Q: What does HSE06 give for InTaO3 (space group R-3)?
A: The calculated direct gap Eg^dir is 2.20 eV.